Simulation summary

Calculations on an added C atom (bonded to 3 Ti at 2.07 to 2.22 Å, 2 Al at 2.11 to 2.17 Å and 1 Hf at 2.30 Å; 0.4 Å outside the electrode's outer plane) at C on O's site (0.4 Å outside the electrode's outer plane) in a stack of amorphous HfO2 layer between (001)-oriented Ti3AlC electrodes with PBEsol ΔSCF on r2SCAN geometries (remark: atoms' shifts narrowly missed their lab check; one small model of the interface; includes a wider rearrangement of the stack; atoms move off their sites; the stack's own moments are left out) yield a C 1s core-electron binding energy (CEBE) from the Fermi level, with one-line calibration to experiment of 282.96 eV, a C 1s XPS chemical shift from the mean line of the electrode interior in the defect-free stack of 0.51 eV, an initial-state (IS) core-level shift ΔEIS of C 1s, with the mean binding energy inside the electrode of the defect-free system taken as zero of 0.56 eV and a final-state (FS) part of the carbon 1s photoemission shift from the average line inside the electrode before the defect is introduced of -0.05 eV.
With r2SCAN, we obtain for an O atom (bonded to 2 Ga and 2 Zn; 3.67 Å from the defect) at an O vacancy holding one H (charge +1; as H on metal; the missing O was bonded to 3 Ga and 1 Zn; nearest metals Ga at 1.8 Å, Ga at 2.0 Å, Ga at 2.4 Å, Zn at 2.6 Å and Ga at 3.6 Å) in amorphous In-Ga-Zn-O (In:Ga:Zn = 1:4:1) (remark: not checked against measurements; a learned potential made the glass; without the cell's charged background, about 0.2 eV higher per unit of positive charge; with the core hole its sign may differ) an initial-state O 1s core-level shift (CLS) from the mean O binding energy in the defect-free film of 0.54 eV and an initial-state O 1s core-level shift (CLS) from the same atom's binding energy in the pristine structure of 0.01 eV.
With r2SCAN, we obtain for an O atom (bonded to 1 In, 2 Ga and 1 Zn; 2.96 Å from the defect) at an O vacancy (charge 0; the missing O was bonded to 1 In and 2 Ga; nearest metals Ga at 1.7 Å, Ga at 1.8 Å, In at 2.6 Å, In at 3.2 Å and Zn at 3.5 Å) in amorphous In-Ga-Zn-O (In:Ga:Zn = 2:3:1) (remark: such values missed their lab check; a learned potential made the glass) a ¹⁷O quadrupolar coupling constant C_Q of 3.07 MHz and a quadrupole asymmetry parameter η of 0.64.
With r2SCAN, we obtain for Fe_Si at a 60-degree perfect dislocation in Si in Fd-3m (Burgers vector 1/2⟨110⟩, line along ⟨110⟩, glide plane (111), core structure: glide set, with a 5/7 ring and its core atoms paired along the line, one defect per 15.4 Å of line) (remark: not checked against measurements) a (+1/0) transition level above the bulk valence band maximum for the defect in bulk material of 0.07 eV and a (0/-1) transition level above the bulk valence band maximum for the defect in bulk material of 0.34 eV.
Calculations on one silver atom on an unsupported, defect-free monolayer of InSe with rev-vdW-DF2 on r2SCAN+rVV10 geometries (remark: the same calculation in r2SCAN+rVV10 missed its lab check) yield an E_bind at the most favourable binding site, free-atom reference, positive when bound of 0.76 eV.
With transition-state theory with Eckart tunneling on r2SCAN-D4//ωB97X-D3(BJ), we obtain for the gas-phase ligand exchange Pt(CH3)2(cod) + AlI3 → Pt(CH3)(cod)I + Al(CH3)I2 (cod: 1,5-cyclooctadiene) (remark: not checked against measurements; part of the path wasn't followed, so the barrier may be higher; overstated, as the saddle lies below the reactants) a common logarithm of the high-pressure limiting rate coefficient in cm³ molecule⁻¹ s⁻¹ at 100 °C of -10.0, a common logarithm of the high-pressure limiting rate coefficient in cm³ molecule⁻¹ s⁻¹ at 200 °C of -11.1, a common logarithm of the high-pressure limiting rate coefficient in cm³ molecule⁻¹ s⁻¹ at 300 °C of -12.0 and a common logarithm of the high-pressure limiting rate coefficient in cm³ molecule⁻¹ s⁻¹ at 400 °C of -12.7.
Calculations on Zr diffusion by exchange with a vacancy in intermetallic ScAl in Pm-3m (occupying the Sc lattice site, associated with a missing Sc atom) with r2SCAN yield a Bader charge of Zr in the lowest-energy configuration of 0.76 e, a magnetic moment of Zr in the lowest-energy state of 0 Bohr magnetons, a ground-state relaxation volume of -11.4 Å³, a nearest zirconium-aluminum separation in the lowest-energy state of 2.95 angstrom and a nearest zirconium-scandium separation in the lowest-energy state of 3.31 angstrom.
With r2SCAN+rVV10//rev-vdW-DF2, we obtain for the dissociation of adsorbed Ta(CH3)3Cl2 into adsorbed Ta(CH3)3Cl and Cl on the I-covered, Si-terminated TaSi2(10-12) surface (6.5 I nm⁻²) (simulation cell of 1.53 nm² in the surface plane) (remark: the same calculation in rev-vdW-DF2 missed its lab check on clean surfaces' barriers; the saddle has no imaginary mode on a rigid slab; the surface itself rearranges; the layer rearranges into a higher form than its reference, and a lower one may exist; the search may have missed a lower arrangement of the layer; the saddle is mainly another motion than the bond's breaking; it binds differently on the clean surface) a transition-state energy relative to that on the clean surface, both referenced to the gas phase of 2.20 eV.
With HSE06 on r2SCAN geometries, we obtain for an In atom (neighbours O at 2.07, 2.07, 2.07 and 2.13 Å; nearest metal Zn at 3.22 Å; 2.13 Å from the defect) at an O vacancy (charge +2; the missing O was bonded to 2 In and 2 Zn; nearest metals In at 2.1 Å, In at 2.2 Å, Zn at 2.4 Å, Zn at 2.7 Å and Zn at 3.3 Å) in indium zinc oxide (amorphous, 1 In per 1 Zn) (remark: such values missed their lab check, which had only other elements; a learned potential made the glass) a QCC C_Q for In-115 of -285 MHz and a quadrupole asymmetry parameter η of 0.80.
With HSE06 on r2SCAN geometries, we obtain for a Ga atom (bonded to 4 O; 3.39 Å from the defect) at an O vacancy holding one H (charge +1; as H on metal; the missing O was bonded to 1 In and 2 Ga; nearest metals Ga at 1.8 Å, In at 2.3 Å, Ga at 3.0 Å, Ga at 3.6 Å and Ga at 3.7 Å) in amorphous In-Ga oxide (In:Ga = 1:5) (remark: such values missed their lab check; a learned potential made the glass; includes a lasting rearrangement of the glass) a gallium-71 quadrupolar coupling C_Q of -19.0 MHz.
Calculations on the Ir_{Hf} defect in monoclinic HfO2 in P2_1/c (charge +2, spin 3/2, about C1 symmetry, nucleus: O with 1 Ir at 1.99 Å and 3 Hf at 2.21 to 2.40 Å, 1.99 Å from the atom with the most spin) with r2SCAN on HSE06 geometries (remark: the ground state is unsure; in a test radical the isotropic part was over 25% off the all-electron value) yield an isotropic ¹⁷O HFCC of -7.14 MHz and a ¹⁷O anisotropic HFCC A_aniso (A∥ = A_iso + 2A_aniso) of 4.20 MHz.
With optB88-vdW//rev-vdW-DF2, we obtain for the decomposition of CoH(PF3)4* to CoH(PF3)3* + PF3* on the (100) face of CoSi terminated by both cobalt and silicon and carrying 20.5 Co adatoms per square nanometer (simulation cell of 1.56 nm² in the surface plane) (remark: the same calculation in rev-vdW-DF2 missed its lab check on clean surfaces' barriers; the path may rise further; only an estimate, as no saddle converged; further bonds break past the saddle) a transition-state energy referenced to the vapor-phase reactant of -0.66 eV.